DFT results

When ordered Sc0.5Al0.25Ga0.25N (Cm, #8) is calculated with GGA-PBEsol, the crystal density is 4.992 g/cm³, the mean nearest-neighbor separation is 2.105 angstrom, the lattice parameter a is 10.12 angstrom, the unit-cell parameter b is 3.053 angstrom, the c-axis lattice parameter is 5.294 angstrom and the ∠(a, c) of the conventional cell is 99.19 deg.
We ran GGA-PBEsol on SnPb2CGe2 (P3m1, #156) and found that its DOS within ~0.2 eV of EF is 0.383 states/eV per atom.
When fluorite-type PtAl2 (Fm-3m, #225) (+2% (001) biaxial strain, out-of-plane dimension fixed) is calculated with MEAM (force field), the E_strain is 9.761 meV/atom and the mean biaxial stress (tension positive) is 4.245 GPa.
When Li3OCl (Pm-3m) (+2.25% biaxial strain in the (111) plane) is calculated with GGA-PBE, the E_strain is 4.684 meV/atom and the mean biaxial stress (tension positive) is 2.665 GPa.
We ran DFT-LDA on LiCrTiO4 (Imma) (+2.4% biaxial strain in the (010) plane, other dimensions held) and found that its magnetization M is 0.00 μB/atom.
We ran GGA-PBEsol on PbSiF6 (R-3) and found that its CBM effective mass is 0.85 m0.
When Ti2Ta2NbIr5 (P4/mmm, #123) is calculated with SevenNet-0 (machine-learned potential), the elastic stiffness coefficient c44 is 50.28 GPa, the Hill-averaged Poisson ratio is 0.422, the polycrystalline longitudinal sound velocity is 4.412 km s⁻¹, the polycrystalline shear wave velocity is 1.618 km s⁻¹ and the θD from the mean sound velocity is 218.0 K.
When BaS (Fm-3m) is measured, the smallest direct gap is 3.94 eV (NaCl type, single crystal, 2 K, direct gap at X point). We ran HSE06@PBE on rock-salt BaS and found that its calculated smallest valence-to-conduction band gap at the same k-point is 3.254 eV.
When CsCl-type MnRh is calculated with revPBE, the magnetization M is 2.05 μB/atom.
We ran GFN1-xTB (tight binding) on rutile TiO2 (+1.5% [110] uniaxial strain) and found that its E_strain is 1.485 meV/atom and its σ_uniaxial (tensile > 0) is 3.377 GPa.
We ran DFT-LDA on ordered SnCdS0.5Se1.5 (Pm, #6) (external pressure of 2 GPa) and found that its DOS within ~0.2 eV of EF is 0.125 states/eV per atom.
We ran HSE06@PBE on HfSnO4 (P-4m2, #115) and found that its calculated smallest valence-to-conduction band gap at the same k-point is 3.400 eV.
We ran GGA-PBE on Na2AuP (Cmcm, #63) (+1% [001] uniaxial strain) and found that its E_strain is 0.100 meV/atom and its σ_uniaxial (tensile > 0) is 0.243 GPa.
When CaCu2Ge2 (I4/mmm, #139) is calculated with SevenNet-0 (machine-learned potential), the V/N is 17.7 Å^3/atom.
In experiments on GaN (P63mc), the electron mass is 0.2 m_e. When wurtzite GaN (P6_3mc, #186) is calculated with DFT-LDA, the CBM effective mass is 0.16 m0.
When BaLuO2I (Cmcm) (on the lattice of BaBiO2I) is calculated with GGA-PBEsol, the mean nearest-neighbor separation is 2.528 angstrom and the avg. NN distance at the Lu site (4 neighbors) is 2.136 angstrom.
When Sb (Pm-3m, #221) is calculated with PBE+D3(BJ), the Fermi velocity averaged over the Fermi surface is 16.17 10⁵ m/s.
We ran GGA-PBE on HfSiC2 (P3m1, #156) (-2% [0001] uniaxial strain) and found that its calculated smallest valence-to-conduction band gap at the same k-point is 1.585 eV.
When Nb3Co3Cu2Al4 (C222) is calculated with GGA-PBEsol, the magnetization M is 0.20 μB/atom.
When ordered Si0.75Ge0.25O2 (Pmmm, #47) (+0.5% [100] uniaxial strain) is calculated with PET-OMat-S (machine-learned potential), the E_strain is 0.333 meV/atom and the σ_uniaxial (tensile > 0) is 2.502 GPa.
We ran GGA-PBEsol on Re2MoO9 (Cmmm, #65) (external pressure of 9 GPa) and found that its lattice parameter a is 7.231 angstrom, its unit-cell parameter b is 12.55 angstrom, its c-axis lattice parameter is 3.725 angstrom, its crystal density is 6.015 g/cm³, its mean nearest-neighbor separation is 1.862 angstrom and its avg. NN distance at the Re site (6 neighbors) is 1.864 angstrom.
When an ultrathin sheet of MoReS3Se is calculated with rVV10 (remark: doubtful), the vacuum work function is 4.38 eV.
When TaMo2ReS8 (Pmm2, #25) (+2% (010) biaxial strain, out-of-plane dimension fixed) is calculated with PBE+D3(BJ), the mean nearest-neighbor separation is 2.414 angstrom, the shortest S nearest-neighbour distance is 2.401 angstrom and the longest S–neighbour distance in the first coordination sphere is 2.461 angstrom.
When Sn9Si7 (Cm) is calculated with AM05, the heat of formation is 0.14 eV atom⁻¹.